Simulation summary

| crystal | symmetry | system | method | remark | energy of formation [eV] |
|---|---|---|---|---|---|
| trigonal Li₁₄P₂N₆O₃ | P3̄ | neutral interstitial oxygen, 25-atom cell, from the pure elements | PBEsol | - | -0.96 |
| CaSnBr4 | C2/m | neutral Ca vacancy, 36-atom cell, from the pure elements | HSE06 | doubtful: it includes the strain energy of another functional's geometry | 6.16 |
| monoclinic lanthanum cobalt germanide (La₂CoGe₂) | C2/m | neutral lanthanum vacancy defect (11-fold site), 30-atom cell, from the pure elements | r2SCAN+rVV10 | doubtful: it includes the strain energy of another functional's geometry | 4.60 |
| hexagonal intermetallic WNi₂ | P6/mmm | neutral interstitial carbon atom, 36-atom cell, Ni-rich | r²SCAN | - | 0.37 |